Calculated properties

HfSe2 (space group Fddd)
functional: DFT (PBEsol)
mean atomic volume: 24.9 Å3/atom

Pb3SiO8 (space group No. 65)
functional: DFT (PBEsol)
remark: without LO-TO splitting
highest phonon wavenumber at q = 0 (without LO–TO splitting): 694 1/cm

Ta2W2Mo (space group No. 12)
functional: hybrid DFT (HSE06)
density of states N(E) averaged over approximately EF ± 0.2 eV: 0.440 states/eV per atom

TaPtS3Se (space group No. 156)
functional: r2SCAN+rVV10
density of states N(E) averaged over approximately EF ± 0.2 eV: 0.339 states/eV per atom

BaLuCu2Ge2 (space group No. 164)
functional: hybrid DFT (HSE06)
computed energy band gap: 0.00 eV

ZnInGaZrN4 (space group No. 6)
functional: r2SCAN+SOC
mean atomic volume: 13.6 Å3/atom

3R-MoSSe (space group R3m), +0.75% biaxial strain in the (0001) plane
functional: PBEsol on HSE06 bands + spin-orbit coupling
electron mobility μ⊥ (perpendicular to the strained plane, T = 300 K): 1.529 cm²/Vs
directionally averaged hole mobility at room temperature: 225.3 cm²/Vs
in-plane averaged hole mobility μh (strained plane, T = 300 K): 284.3 cm²/Vs
hole mobility μh normal to the plane of strain at room temperature: 107.5 cm²/Vs

RbNa2BN2 (space group I4/mmm)
functional: DFT (PBEsol)
Debye temperature derived from elastic moduli: 308.2 K

HfZrTiN3 (space group No. 164)
functional: HSEsol
mean atomic volume: 10.7 Å3/atom

Hf3N4 (hafnium(IV) nitride) (space group No. 166)
functional: DFT (PBEsol)
lowest ω_opt(Γ) (< 0 if imaginary): 62.78 1/cm
average lattice thermal conductivity at room temperature: 8.515 W/(m K)
lattice thermal conductivity κ⊥ (normal to c) at room temperature: 9.475 W/(m K)
average κL at room temperature (isotopically pure): 8.545 W/(m K)

BaAuO2 (space group No. 194)
functional: MACE-MPA-0 (machine-learned potential)
incompressibility: 41 GPa

Ta4SbC2As (space group P-6m2)
functional: MACE-MPA-0 (machine-learned potential)
modulus of rigidity (Hill average): 90.98 GPa
polycrystalline Young's modulus (Hill): 239.3 GPa
elastic modulus C11: 343.4 GPa
elastic modulus C12: 143.7 GPa
elastic modulus C13: 166.5 GPa
elastic modulus C33: 303.6 GPa